Calculated properties

1. six-coordinate site of α-AlF3(01-12), reaction Al* + 3 F* + 2 HBr(g) → Al vacancy + AlFBr2(g) + 2 HF(g) at a top Al atom (originally bonded to 6 F), 1.92 nm² cell: r2SCAN+rVV10 (remark: this method missed its lab check on which materials etch) net reaction energy per atom removed 6.20 eV
2. amorphous In-Ga-Zn oxide (In:Ga:Zn = 2:3:1), O atom (neighbours Ga at 1.82 Å (which has 4 O), Ga at 1.86 Å (4 O), Zn at 1.91 Å (3 O); 3.62 Å from the defect) at an O vacancy (charge 0; the missing O was bonded to 2 Ga and 1 Zn; nearest metals Ga at 0.9 Å, Ga at 2.0 Å, Zn at 2.2 Å, Zn at 2.9 Å and Ga at 3.2 Å): r2SCAN (remark: such values missed their lab check; a learned potential made the glass; includes a lasting rearrangement of the glass) ¹⁷O QCC (C_Q) 5.37 MHz, EFG asymmetry parameter η 0.56
3. P on Si's site with added H near the interface of nitrided SiO2 on the polar faces of 4H-SiC, 5.8 Å into the 4H-SiC from interface 1, the Si face, (0001), of 4H-SiC against nitrided SiO2: TASK (remark: one site in one model; a metastable level in HSE06; the same calculation in HSE06 missed its lab check) position of the +1/0 charge transition level relative to the valence-band maximum of 4H-SiC 0.82 eV
4. Ge-I, Sb_{Ge}-V_{Ge} associate, at the measured lattice, charge -1, spin 1, about C3v symmetry, nucleus: Ge with 4 Ge at 2.45 to 2.50 Å, 2.5 Å from the atom with the most spin, mean of 6 alike: HSE06 (remark: the ground state is unsure; probably depends on the cell's size; the isotropic part lacks core polarization) principal HFCC A(⁷³Ge), smallest in magnitude -4.66 MHz, ⁷³Ge principal hyperfine coupling constant of intermediate magnitude -5.04 MHz, principal ⁷³Ge HFCC of greatest magnitude -9.39 MHz
5. SiO2(101) (α-cristobalite, 4.9 single silanols/nm²), reaction O-AlEt2* + N2H4 → O-AlEt(NHNH2)* + C2H6 (co-reactant's ligand exchange; following O-H* + AlEt3 → O-AlEt2* + C2H6; the grafted Al is bonded to one O and one OH of the surface), 1.63 nm² cell: transition-state theory on HSE06-D3(BJ)//r2SCAN+rVV10 (remark: r2SCAN+rVV10 missed its lab check on barriers) base-10 logarithm of the forward reaction rate constant (s⁻¹) from the adsorbed complex at 100 °C 1.8, base-10 logarithm of the forward reaction rate constant (s⁻¹) from the adsorbed complex at 200 °C 4.0, base-10 logarithm of the forward reaction rate constant (s⁻¹) from the adsorbed complex at 300 °C 5.5, base-10 logarithm of the forward reaction rate constant (s⁻¹) from the adsorbed complex at 400 °C 6.5
6. In-Ga-Zn oxide (amorphous, 4:1:1 metal atomic ratio), In atom (bonded to 6 O; 3.75 Å from the defect) at an O vacancy (charge 0; the missing O was bonded to 3 In and 2 Zn; nearest metals In at 1.5 Å, In at 2.3 Å, In at 2.4 Å, Zn at 2.4 Å and Zn at 2.5 Å): LAK on r2SCAN geometries (remark: such values missed their lab check, which had only other elements; a learned potential made the glass) quadrupole coupling constant C_Q of ¹¹⁵In 136 MHz
7. sapphire (Al2O3), Si_{Al}-Zn_{Al} associate, charge +1, spin 1/2, about C1 symmetry, nucleus: O with 4 Al at 1.85 to 1.99 Å, 5.92 Å from the atom with the most spin: HSE06 smallest-magnitude principal value of the ¹⁷O hyperfine tensor 0.34 MHz, ¹⁷O A-tensor eigenvalue of intermediate magnitude 0.39 MHz, oxygen-17 hyperfine interaction tensor eigenvalue farthest from zero -12.4 MHz, core-polarisation term of the isotropic ¹⁷O HFCC 3.47 MHz
8. cubic Cu [Fm-3m], cleavage through a sheet of interstitial N in the (100) plane, 3.92 N per nm² or 1 per 4 primitive cells of the plane, neutral cell, cut between atomic planes 1.79 Å apart: r2SCAN rigid decohesion energy at an opening of 0.25 Å 0.246 J m-2, rigid decohesion energy at an opening of 0.45 Å 0.602 J m-2, rigid decohesion energy at an opening of 0.65 Å 0.970 J m-2, rigid decohesion energy at an opening of 0.9 Å 1.377 J m-2, rigid decohesion energy at an opening of 1.4 Å 1.946 J m-2, rigid decohesion energy at an opening of 2.2 Å 2.368 J m-2
9. GaAl3P4 [P-43m], Mo on Ga's site, an ordered alloy: r2SCAN (remark: this charge state isn't settled) dNN(Mo–P) at q = 0 2.43 angstrom, Mo displacement from the ideal lattice site, charge state 0 0.07 angstrom
10. amorphous In-Zn oxide (In:Zn = 1:5), In atom (bonded to 5 O; 2.94 Å from the defect) at interstitial H (charge -1; as a hydroxyl; nearest metals Zn at 2.4 Å, Zn at 2.5 Å, Zn at 2.7 Å, Zn at 2.8 Å and Zn at 2.8 Å): r2SCAN (remark: such values missed their lab check, which had only other elements; a learned potential made the glass; it may ionize in a larger cell; metals trap two of the electrons, and in HSE06 such forms are almost never as stable as charge +1; the sign means little, as η is near 1) quadrupole coupling constant C_Q of ¹¹⁵In -235 MHz, EFG asymmetry parameter η 0.94
11. gaseous ZnCl(dmae), name: chloro(2-dimethylaminoethoxo)zinc: G0W0@ωB97X-D3(BJ)//ωB97X-D3(BJ) (remark: not checked against measurements) electron binding energy of occupied level 2, numbered downward from the highest with degenerate levels taken together 9.8 eV, electron binding energy of occupied level 3, numbered downward from the highest with degenerate levels taken together 10.6 eV, electron binding energy of occupied level 4, numbered downward from the highest with degenerate levels taken together 10.9 eV, electron binding energy of occupied level 5, numbered downward from the highest with degenerate levels taken together 11.0 eV, electron binding energy of occupied level 6, numbered downward from the highest with degenerate levels taken together 12.3 eV, electron binding energy of occupied level 7, numbered downward from the highest with degenerate levels taken together 13.3 eV
12. cubic CoAl [Pm-3m], randomly placed interstitial O atoms, 6.1 per 100 lattice sites, begun with parallel moments, atoms at rest, averaged over directions, two spin channels in parallel: r2SCAN + Kubo-Greenwood on PBEsol geometries (remark: not checked against measurements; spin mixing could raise it; some moments ended antiparallel, which may not be the lowest order; the interstitials may not be on their most stable site; another site could change it twofold or more; not fully relaxed; this functional tends to overestimate metals' moments) residual electrical resistivity 141 μΩ cm, concentration-normalised residual resistivity of the defects 23 μΩ cm per % of sites
13. Ga diffusion along the Σ7 (21-30)[0001] symmetric tilt grain boundary in hcp Ru: r2SCAN (remark: this method missed its lab check) Em(Ga_Ru–V_Ru) along [4-510] 2.62 eV
14. amorphous AlOF, ligand transfer F* + Zn(C2H5)2 → C2H5* + ZnF(C2H5), which hands C2H5 to a top Al atom (originally bonded to 4 F and 2 O), 1.39 nm² cell: HSE06-D3(BJ)//r2SCAN+rVV10 (remark: r2SCAN+rVV10 missed its lab check on barriers; a more strongly bound state lies off this path; one site of one small amorphous model; the ligand ends on another atom; the starting site has a lower form) max_(i<j) (Ej − Ei) along the reaction path, including desorption 1.85 eV
15. ZrCp(NMe2)3 adsorbed on bare Ta(110), coverage 0.81 per nm², intact: vdW-DF2 (remark: partly dissociated, with a bond stretched by over 18%; at best metastable, as a reacted form is lower in r2SCAN+rVV10) d_min(Zr_ads-Ta_surf) 3.07 angstrom
16. zinc blende GaSb, K_{Ga} center: DD-RSH-CAM (remark: an unsure finite-size correction; spin-orbit coupling matters here, and is left out; not converged with the cell's size) (0/2−) charge transition level above the VBM 0.37 eV, (0/2−) charge transition level below the CBM 0.64 eV
17. wurtzite AlN [P6_3mc], Cd_{Al} center, charge +1, spin 1, about C1 symmetry, nucleus: Al with 4 N at 1.87 to 1.89 Å, 1.89 Å from the atom with the most spin, the higher in isotropic coupling's size of 2 such: PBEsol on HSE06 geometries e²qQ/h of ²⁷Al 3.47 MHz, N↑ − N↓ in the atom's Voronoi cell 0.003 electrons
18. ordered Hf0.5Zr0.5O2 [Pc], N_{O}-Sr_{Hf} associate, polar orthorhombic phase, Hf and Zr in alternate (001) planes, charge +2, at a 3-fold site of O, C1 symmetry: RPBE at r2SCAN's lattice average N–O bond length over 2 bonds to the defect N 1.360 angstrom
19. a-InGaZnO4 (low density, 5.24 g/cc), In atom (bonded to 6 O; 3.94 Å from the defect) at an O vacancy with one H 2.5 Å away (charge -1; as H on metal; the missing O was bonded to 1 In and 2 Zn; the metals nearest to the vacant site are Zn at 1.2 Å, In at 1.9 Å, Zn at 2.8 Å, Ga at 3.1 Å and Ga at 3.4 Å): HSE06 on r2SCAN geometries (remark: such values missed their lab check, which had only other elements; a learned potential made the glass; metals trap two of the electrons, and in HSE06 such forms are almost never as stable as charge +1) quadrupole coupling constant C_Q of ¹¹⁵In -352 MHz
20. monoclinic HfO2 [P21/c], F on O's site next to Zr on Hf's site, charge 0, spin 1/2, on the O site with 3 Hf at a mean 2.08 Å, about C1 symmetry, nucleus: Zr with 6 O at 2.13 to 2.27 Å and 1 F at 2.22 Å, part of the defect and with the most spin: r2SCAN on HSE06 geometries (remark: hardly checked against measurements for such a metal; much of the isotropic part may be the PAW potential's error; the isotropic part is numerically unsure by about 3 MHz; the orbital term is left out, and may be large; the isotropic part lacks core polarization; in a test radical the isotropic part was over 25% off the all-electron value) ⁹¹Zr Fermi contact term A_iso 98.1 MHz
21. rutile TiO2, Tc_{Ti} center, net spin 0 μB at charge +3 and 1 μB at charge +2: DD-r2SCAN + one-dimensional multiphonon theory with HSE06 coupling (remark: depends on the cell's size; the host also self-traps holes; other routes probably dominate; such values missed their lab check badly, and real capture can be far faster) σp (direct multiphonon, 300 K, q = +2) 6.5e-20 cm²
22. hexagonal Os [P6_3/mmc], in tension along [10-10], other stresses relaxed: r2SCAN (remark: past the first instability in r2SCAN) transverse strain along [-12-10] at 15% tensile strain -1.8 %, transverse strain along [-12-10] at 17.5% tensile strain -1.9 %, transverse strain along [-12-10] at 20% tensile strain -1.9 %
23. zircon-type ZrSiO4, H_{i} center, charge 0, spin 1/2, about C1 symmetry, nucleus: H with 1 O at 0.99 Å and 1 Zr at 2.53 Å, part of the defect, 2.53 Å from the atom with the most spin: HSE06 (remark: this charge is never the stable one) isotropic component of the ¹H hyperfine tensor 6.47 MHz, axial component b of the ¹H hyperfine tensor (with A∥ = a + 2b) 4.77 MHz, N↑ − N↓ in the atom's Voronoi cell 0.020 electrons, atomic s spin population ρs (PAW sphere) 0.001 electrons, integrated p spin density inside the atomic PAW sphere 0.001 electrons
24. gaseous AsMe2(SiMe3), name: dimethyl(trimethylsilyl)arsine: G0W0@ωB97X-D3(BJ)//ωB97X-D3(BJ) electron binding energy of occupied level 7, numbered downward from the highest with degenerate levels taken together 14.0 eV, electron binding energy of occupied level 8, numbered downward from the highest with degenerate levels taken together 14.5 eV, electron binding energy of occupied level 9, numbered downward from the highest with degenerate levels taken together 14.8 eV, electron binding energy of occupied level 10, numbered downward from the highest with degenerate levels taken together 15.3 eV, electron binding energy of occupied level 11, numbered downward from the highest with degenerate levels taken together 17.9 eV
25. amorphous Ga2O3, Ga atom (bonded to 4 O; 3.94 Å from the defect) at an O vacancy (charge 0; the missing O was bonded to 3 Ga; nearest metals Ga at 1.6 Å, Ga at 1.6 Å, Ga at 2.7 Å, Ga at 3.1 Å and Ga at 3.6 Å): LAK on r2SCAN geometries (remark: such values missed their lab check; a learned potential made the glass) ⁷¹Ga C_Q -14.1 MHz
26. wurtzite GaN [P63mc], Mo on Ga's site, charge +2, spin 1/2, about Cs symmetry, nucleus: Mo with 4 N at 1.90 to 1.93 Å, part of the defect and with the most spin: HSE06 (remark: transition-metal guests' couplings missed their lab check; the orbital term is left out, and may be large) A_iso(⁹⁵Mo) 67.8 MHz, molybdenum-95 axial hyperfine coupling b (A∥ = a + 2b) 30.2 MHz
27. O vacancy with 2 H atoms added near the interface between HfO2 and Ge(001), 0.4 Å into the amorphous HfO2 from interface 1, the upper (001) face of Ge against HfO2: HSE06 (remark: one site in one model; includes a wider rearrangement of the stack; not checked against measurements) passivation energy gain relative to 2 free H atoms (positive = bound), for charge 0 both with and without the added atoms 5.57 eV, binding energy w.r.t. 2 gas-phase H atoms (positive when bound), Fermi level at the conduction band edge of Ge 5.57 eV
28. hexagonal ZnO [P6_3mc], wurtzite structure, under a constant hydrostatic tension of 2 GPa, in tension along [0001], other stresses relaxed, stress and strain counted from the hydrostatic state: r2SCAN tensile Cauchy stress σ at a strain of 1% 1.48 GPa, tensile Cauchy stress σ at a strain of 2.5% 4.01 GPa, tensile Cauchy stress σ at a strain of 5% 8.34 GPa, tensile Cauchy stress σ at a strain of 7.5% 13.0 GPa, tensile Cauchy stress σ at a strain of 10% 17.7 GPa, tensile Cauchy stress σ at a strain of 12.5% 22.0 GPa
29. the reaction HfBr4* + SiI3* → HfBr3* + SiBrI3* on Si-terminated HfSi(210) (axes b < c < a): optB88-vdW//rev-vdW-DF2 (remark: the same calculation in rev-vdW-DF2 missed its lab check; an adsorbate has partly split; close to its periodic image, so may depend on the cell's size; only an estimate, as no saddle converged; a reactant or product has no intact minimum) activation energy relative to the separately adsorbed reactants 0.58 eV
30. dissociation of adsorbed SiHCl3 into SiHCl2* and Cl* on Si-terminated WSi2(112) (tetragonal phase) bearing 4.8 CH3 per nm², 1.24 nm² cell: harmonic transition-state theory on rev-vdW-DF2 (remark: this method missed its lab check on clean surfaces' barriers; the surface itself rearranges; the layer rearranges into a higher form than its reference, and a lower one may exist; the barrier may be too high, as the path starts above the reactants' lowest state) log10 of the reverse rate constant in s⁻¹ at 300 °C, per site at unit coverages 0.9
31. cubic Mo3Si [Pm-3n], Re diffusion via vacancies, on Mo's site, paired with a vacancy of Mo: PBEsol on r2SCAN geometries (remark: not checked against measurements; activation energies built on it missed their lab check) Em (3D) 3.06 eV, E_saddle,max (solute hops) − E_min (solute–vacancy pair) 3.06 eV
32. a-In-Zn-O (cation ratio In:Zn = 2:1), O atom (neighbours In at 2.05 Å (which has 4 O), In at 2.16 Å (6 O), In at 2.38 Å (6 O), In at 2.41 Å (6 O); 1.82 Å from the defect) at an O vacancy (charge +2; the missing O was bonded to 3 In; nearest metals In at 2.2 Å, In at 2.4 Å, In at 2.6 Å, In at 3.2 Å and Zn at 3.3 Å), 1 eV broadening, energy scale calibrated to ZnO's measured peak: r2SCAN with a full core hole (remark: such values missed their lab check; a learned potential made the glass) oxygen K-edge XAS onset (0.25 Mb cross-section threshold) 531.18 eV, absorption-weighted mean photon energy ⟨E⟩ at the O K edge from 528 to 548 eV 538.12 eV, O K-edge XAS peak position (1st of 2 peaks) 533.5 eV, O K-edge absorption peak energy (2nd of 2 peaks) 537.3 eV